r²SCAN run on beta-Ga2O3, complex of a Si dopant on a Ga site and a Li dopant on a Ga site, minimum-energy configuration at every charge state (remark: not checked against measurements) finished: lowest principal value of the elastic dipole (positive if it expands the crystal) (charge -1, Fermi level at the valence band top) = -3.6 eV, middle principal value of the elastic dipole (positive if it expands the crystal) (charge -1, Fermi level at the valence band top) = -2.3 eV, highest principal value of the elastic dipole (positive if it expands the crystal) (charge -1, Fermi level at the valence band top) = -0.6 eV
HISS run on near-interfacial V_O in an amorphous ZrO2/Al2O3 bilayer, both layers amorphous, 0.6 Å into the amorphous ZrO2 from interface 1, total charge +2, reaction: H in the O vacancy + H on a nearby anion → the vacancy + H2 (remark: one path at one site in one model; the vacancy has moved by the end; the products have a lower arrangement; not checked against measurements) finished: reverse barrier = 1.19 eV
r²SCAN run on amorphous Ga-Zn mixed oxide with a molar Ga-to-Zn ratio of 1:5, Zn atom (bonded to 4 O; 3.16 Å from the defect) at an O vacancy (charge 0; the missing O was bonded to 5 Zn; nearest metals Zn at 1.9 Å, Zn at 2.0 Å, Zn at 2.1 Å, Zn at 2.4 Å and Zn at 2.6 Å) (remark: such values missed their lab check; a learned potential made the glass) finished: quadrupole coupling C_Q of ⁶⁷Zn = 34.9 MHz, field-gradient asymmetry η = 0.17
HSE run on AlAs, vanadium dopant on an Al site, minimum-energy configuration at every charge state (remark: not checked against measurements) finished: relaxation volume (charge -1, Fermi level at the valence band top) = 6.1 Å³, relaxation volume (charge -1, Fermi level at the conduction band bottom) = 9.5 Å³, slope of the formation energy with tensile biaxial strain in the (001) plane (charge -1, Fermi level at the valence band top) = -30 meV/%, slope of the formation energy with tensile strain under uniaxial stress along [110] (charge -1, Fermi level at the valence band top, minimum over orientations) = -25 meV/%, slope of the formation energy with tensile strain under uniaxial stress along [110] (charge -1, Fermi level at the valence band top, maximum over orientations) = -4 meV/%
HSE06 on r2SCAN geometries run on amorphous 1:3:6 indium-gallium-zinc oxide, O atom (bonded to 2 Ga and 2 Zn; 3.18 Å from the defect) at an O vacancy (charge 0; the missing O was bonded to 2 Ga and 1 Zn; nearest metals Ga at 1.5 Å, Ga at 1.6 Å, Zn at 2.4 Å, Ga at 3.3 Å and Zn at 3.5 Å) (remark: such values missed their lab check; a learned potential made the glass) finished: quadrupole coupling C_Q of ¹⁷O = 2.49 MHz
LAK on r2SCAN geometries run on amorphous InGaZnO4 of low density (5.24 g/cm³), O atom (bonded to 1 In and 2 Ga; 3.00 Å from the defect) at an O vacancy holding one H (charge -1; as H on metal; the missing O was bonded to 1 In, 1 Ga and 1 Zn; nearest metals Ga at 1.5 Å, Zn at 1.7 Å, In at 2.3 Å, Zn at 3.0 Å and Zn at 3.3 Å) (remark: such values missed their lab check; a learned potential made the glass; it may ionize in a larger cell; metals trap two of the electrons, and in HSE06 such forms are almost never as stable as charge +1) finished: quadrupole coupling C_Q of ¹⁷O = 4.71 MHz
LAK on r2SCAN geometries run on amorphous In-Zn mixed oxide with a molar In-to-Zn ratio of 1:2, O atom (bonded to 2 In and 1 Zn; 3.92 Å from the defect) at an O vacancy (charge +2; the missing O was bonded to 3 In and 1 Zn; nearest metals In at 2.2 Å, Zn at 2.2 Å, In at 2.5 Å, In at 2.5 Å and Zn at 3.2 Å) (remark: such values missed their lab check; a learned potential made the glass; includes a lasting rearrangement of the glass) finished: quadrupole coupling C_Q of ¹⁷O = 4.25 MHz
rev-vdW-DF2 run on the reaction CHCHCHC* → CCHCHC* + H* on Mo/Si-terminated tetragonal MoSi2(110) (remark: this method missed its lab check) finished: activation barrier from the adsorbed reactant = 0.77 eV
GGA-PBEsol run on CoSi [P213, #198], C atoms randomly occupying interstitial sites, 3.1 per 100 host sites, ferromagnetic initial configuration (remark: the interstitials may not be on their most stable site) finished: root-mean-square displacement of the atoms from their lattice sites = 0.10 Å, largest principal strain against the perfect crystal at equal volume (in any cell, uncertain by up to 2 points) = 0.7 %, mean number of Si neighbors of an interstitial = 3.1, mean number of Co neighbors of an interstitial = 3.1
r²SCAN run on V_O–2F complex near the o-Hf0.5Zr0.5O2(100)/a-Al2O3 interface, 0.0 Å into the a-Al2O3 from interface 1 (remark: one site in one model; a lower structure may be missing; includes a wider rearrangement of the stack; not checked against measurements) finished: binding energy (positive if bound) relative to 2 separate atoms of interstitial F 6.0 Å into the orthorhombic Hf0.5Zr0.5O2 (Fermi level at the VBM of orthorhombic Hf0.5Zr0.5O2) = 5.54 eV
r²SCAN run on amorphous In-Zn mixed oxide with a molar In-to-Zn ratio of 2:1, In atom (bonded to 5 O; to 6 O without the defect; 2.36 Å from the defect) at an O vacancy (charge 0; the missing O was bonded to 3 In; nearest metals In at 1.6 Å, In at 2.0 Å, In at 2.4 Å, Zn at 3.1 Å and In at 3.5 Å) (remark: not checked against measurements; a learned potential made the glass; with the core hole its sign may differ) finished: initial-state In 1s binding-energy shift (relative to its element's mean in the defect-free film) = 0.15 eV, initial-state In 1s binding-energy shift (relative to the same atom without the defect) = 0.37 eV
binary-encounter-Bethe (BEB) theory on G0W0 levels//ωB97X-D3(BJ) run on gaseous GaCpMe2, name: (cyclopentadienyl)dimethylgallium (remark: not checked against measurements) finished: total electron-impact ionization cross section at 70 eV = 22.3 Å², total electron-impact ionization cross section at 100 eV = 21.5 Å², total electron-impact ionization cross section at 200 eV = 17.1 Å², total electron-impact ionization cross section at 500 eV = 10.2 Å², total electron-impact ionization cross section at 1000 eV = 6.24 Å²
ωB97M-V//r2SCAN+rVV10 run on non-crystalline ZrF4, reaction Zr(NMe2)2* + 2 F* → Zr vacancy + ZrF2(NMe2)2(g) at a top Zr atom (originally bonded to 6 F), A = 1.39 nm² per surface cell (remark: not checked against measurements; a state may be metastable; one site of one small amorphous model) finished: desorption energy of the etch product = 3.41 eV
r2SCAN+rVV10 run on initially bare Au(100), after adsorbing 8.9 S per nm², 1.34 nm² cell (remark: a rebuilt layer, which a real surface needn't reach; this method missed its lab check on level shifts) finished: work function = 5.81 eV, change in work function from the unmodified surface = 0.68 eV
harmonic transition-state theory on RPBE//rev-vdW-DF2 run on Al(C2H5)I(ads) → Al(C2H5)(ads) + I(ads) on Al/Cu-terminated η2-CuAl(001) in the b < c < a axis setting (remark: the saddle has no imaginary mode on a rigid slab) finished: log10 of the forward rate constant in s⁻¹ (200 °C) = 9.9, log10 of the forward rate constant in s⁻¹ (300 °C) = 10.3, log10 of the forward rate constant in s⁻¹ (400 °C) = 10.6, log10 of the backward rate constant in s⁻¹ (300 °C, per site at unit coverages) = 8.9
GGA-PBEsol run on rutile GeO2, interstitial Mo, at the global minimum of its migration energy profile (remark: a rival form or path lies close; the supercell may bias an open shell's anisotropy; not checked against measurements) finished: lowest principal value of the elastic dipole (positive if it expands the crystal) (charge +2, Fermi level at the valence band top) = 38.7 eV, middle principal value of the elastic dipole (positive if it expands the crystal) (charge +2, Fermi level at the valence band top) = 43.9 eV, highest principal value of the elastic dipole (positive if it expands the crystal) (charge +2, Fermi level at the valence band top) = 50.2 eV
GGA-PBEsol run on Cu [Fm-3m, #225], adsorbed I* on the (111) facet, fcc-hollow I, 3-fold coordinated by terrace Cu in the middle of a terrace 12.4 Å across, non-reconstructed (557) slab with close-packed A-type edges (square microfacets), 7.6 Å of step per adsorbate (remark: converged only to about 0.04 eV) finished: change in the work function from the clean surface's = -0.16 eV
HSE run on hydrogen adatom on a single layer of WSi2N4 in vacuum, with no substrate (remark: not checked against measurements) finished: formation energy when neutral (from H2 gas) = 1.82 eV
r²SCAN run on luzonite Ga3AlAs4, O dopant on an As site, ordered alloy finished: distance from the O atom to its nearest neighbour, Al (charge -1) = 1.76 Å, displacement of the O atom from the lattice site (charge -1) = 0.83 Å
HSE run on AlN, complex of a Ti dopant on an Al site and a Li dopant on an Al site, charge 0, spin 1/2, about Cs symmetry, nucleus: N with 4 Al at 1.89 to 1.91 Å, 2.88 Å from the atom with the most spin, mean of 2 alike finished: principal ¹⁴N hyperfine value (smallest in size) = 1.10 MHz, principal ¹⁴N hyperfine value (middle in size) = 1.14 MHz, principal ¹⁴N hyperfine value (largest in size) = 8.52 MHz, core-polarization part of the isotropic ¹⁴N hyperfine coupling = -2.29 MHz
DD-r2SCAN run on 4H-SiC [P63mc], interstitial C next to interstitial O, net spin 1 μB at charge -1 and 0 μB at charge -2 (remark: such values missed their lab check) finished: vertical photoionization energy (electron release from charge -2) = 1.25 eV, vertical emission energy if radiative (hole capture at charge -2) = 2.25 eV
r2SCAN on HSE06 geometries run on baddeleyite-type HfO2, complex of an Y dopant on a Hf site and a Nb dopant on a Hf site, charge -1, spin 1/2, about C1 symmetry, nucleus: Y with 7 O at 2.17 to 2.36 Å, part of the defect, 3.3 Å from the atom with the most spin finished: net spin on the atom (in its Voronoi cell) = 0.000 electrons
ωB97X-D3(BJ) run on the gas-phase abstraction Ga(C2H5)3 + O → Ga(C2H4)(C2H5)2 + OH finished: reaction entropy at 298 K and 1 bar = 20.4 J/(mol K), zero-point contribution to the reaction enthalpy = -9.5 kJ/mol
RPBE//rev-vdW-DF2 run on the reaction NH3* + I* → NH2* + HI* on Mo(321) precovered with 6.3 I per nm², 1.11 nm² cell finished: activation barrier from the separately adsorbed reactants = 1.81 eV, energy of the transition state less that on the clean surface, both relative to the gas = 1.73 eV
DD-PBE0 run on interstitial hydrogen in amorphous indium gallium zinc oxide (In:Ga:Zn = 5:1:6), number of atoms: 162, sample index: 2, Fermi level: CBM, reference: ½H2 (remark: a learned potential made the glass; not checked against measurements; includes a lasting rearrangement of the glass) finished: formation energy at the most stable site (charge -1, as a hydroxyl beside two trapped electrons) = -0.41 eV
RPBE on r2SCAN geometries run on MoN [Pnma, #62], Ga_i migration, setting with b shortest and a longest (remark: not checked against measurements; the perfect host can distort, which makes this less sure) finished: migration barrier (along [010]) = 2.16 eV, migration barrier (within the (100) plane) = 2.16 eV, migration barrier (in all three dimensions) = 3.21 eV, solution energy at the highest saddle (against bulk Ga) = 9.17 eV, energy of the true interstitial above the lowest form, where it takes a host atom's site = 1.40 eV, migration barrier as a true interstitial, never resting on a host atom's site = 1.81 eV
a mean-field microkinetic model on RPBE//rev-vdW-DF2 (worse than guessing on published processes) run on thermal ALD of RhAl on Al/Rh-terminated RhAl(110) from Rh(Me-amd)(CO)2, then Al(N(CH3)2)3, then H2, doses: 10 Pa for 2 s then 100 Pa for 10 s then 100 Pa for 10 s, with 5 s purges, Me-amd: N,N'-dimethylacetamidinate (remark: this model missed its lab check; growth from the precursor alone may be false; the precursor already loosens a ligand as it lands; the model has no sink for the precursor's carbon, so any that stays limits growth; unlimited, CVD-like growth from an endless supply of gas, off the film's composition, with solid C favoured) finished: net Al growth per cycle (400 °C) = 0.094 atoms/nm²
RPBE on rescaled r2SCAN geometries run on one additional B atom incorporated in an amorphous WN matrix, averaged over supercells, no ZPE correction (remark: not checked against measurements; one hop may have a higher saddle; an unconverged hop may be higher; for H in metallic glasses such barriers are mostly above the measured ones; a learned potential made the glass) finished: activation energy of permeation (per atom, from α-rhombohedral B) = 1.98 eV
HSE06-D3(BJ)//r2SCAN+rVV10 with a ωB97M-V cluster correction run on α-cristobalite SiO2(101) with a single-silanol surface concentration of 4.9 × 10¹⁴ cm⁻², reaction Ge-O-H* + ZnEt2 → Ge-O-ZnEt* + C2H6 (next cycle's ligand exchange; following O-H* + GeCl4 → O-GeCl3* + HCl and then O-GeCl3* + H2O → O-GeCl2(OH)* + HCl and then O-GeCl2(OH)* + H2O → O-GeCl(OH)2* + HCl and then O-GeCl(OH)2* + H2O → O-Ge(OH)3* + HCl; the grafted Ge is bonded to one O of the surface), lateral cell size 1.63 nm² (remark: not checked against measurements; other bonds change too) finished: reaction energy (from the separated reactants to the separated products) = -1.55 eV, reaction energy (from the separated reactants to the adsorbed products, before desorption) = -1.87 eV, desorption energy of the gaseous product = 0.32 eV
r²SCAN run on Ni3Si [Pm-3m, #221], Mo_i migration finished: Bader charge of Mo (at the transition state) = 0.32 e, magnetic moment of Mo (at the transition state) = 0 μB, relaxation volume (at the transition state) = 29.0 Å³, shortest Mo-Ni distance (at the transition state) = 2.14 Å, shortest Mo-Si distance (at the transition state) = 2.34 Å
GGA-PBEsol run on GaP, Ga-vacancy-assisted migration of Ga-site Y, path: the lowest for long-range travel, charge -3 (remark: not checked against measurements) finished: migration barrier = 2.24 eV, migration volume (positive if pressure raises the barrier) = -0.9 Å³, slope of the migration barrier with tensile biaxial strain in the (001) plane (minimum over orientations) = -47 meV/%, slope of the migration barrier with tensile biaxial strain in the (001) plane (maximum over orientations) = 75 meV/%, slope of the migration barrier with tensile strain under uniaxial stress along [110] (minimum over orientations) = -50 meV/%, slope of the migration barrier with tensile strain under uniaxial stress along [110] (maximum over orientations) = 92 meV/%
B3LYP-D4/C-PCM run on the first intermediate in the aqueous cleavage of the Si-N bond of Si(OH)3-NHSi(OH)3 (a cluster model of silicon nitride) by HO2⁻ (keeping its O-O bond), 3 further explicit waters, etchant at 1 mol/L, associative path; at this point: adduct finished: Si-N distance (bond to the leaving group) = 1.741 Å